Simulation summary

Within r2SCAN+D3(BJ), triclinic Hg3GeO4 (P1) (under biaxial strain of +1.5% in the (100) plane) is found to have a cell volume per atom of 17.6 A^3/atom.
orthorhombic Pt5TiGe3 (Amm2) was studied in DFT-PBEsol, where its density of states within about 0.2 eV of the Fermi energy equals 0.443 states/eV per atom.
face-centered cubic Au (under biaxial strain of -1.5% in the (111) plane) was studied in EAM (force field), where its strain energy equals 5.053 meV per atom and its mean in-plane stress (negative in compression) equals -3.278 GPa.
tetragonal La2Pd4Sn3Si (P-4m2) was studied in HISS, where its cell volume per atom equals 21.5 A^3/atom.